First-principles data

According to transition-state theory on ωB97M-V//r²SCAN+rVV10, the reaction O-H* + HfCl4 → O-HfCl3* + HCl at a full inhibitor layer of trimethoxy(propyl)silane (bound by Si(nPr)(OMe)3 + H* → SiC5H13O2* + CH4O; 2.8 per nm²), less one molecule per cell, on amorphous SiO2 with 4.1 OH/nm² (1.45 nm² surface unit cell, gas-phase pressure of 10 Pa) (remark: not checked against measurements; an unconfirmed saddle; one patch of a glass that a learned potential made; the separated products may be too high; the slab has a lower form; with estimated vibrations) has a log₁₀ of the net reaction rate per surface site (s⁻¹) at 150 °C, side reactions ignored of 4.2, a log₁₀ of the net reaction rate per surface site (s⁻¹) at 250 °C, side reactions ignored of 4.1 and a log₁₀ of the net reaction rate per surface site (s⁻¹) at 350 °C, side reactions ignored of 4.1.